Simulation summary

We ran hybrid DFT (HSE06) on a nanosheet of PbSe (+0.5% in-plane uniaxial strain perpendicular to the shortest lattice vector) and found that its electron affinity is 3.02 eV.